DFT results

Si(111) with one H on each top Si atom, etch step H2O2(g) → H2O (near the surface, with no covalent bond to it) + O (on its neighbour Si and the site's own Si), with the surface's Si-Si (the named bond) parted (the first reaction of H2O2 near the Si-Si back bond of (*Si)3SiH), lateral cell area of 1.15 nm² | r2SCAN+rVV10 (remark: a structure isn't fully relaxed) | O-O interatomic distance at the saddle point, a bond the reaction breaks 1.71 Å | lower bound on ν‡, the imaginary frequency at the saddle point 402 cm-1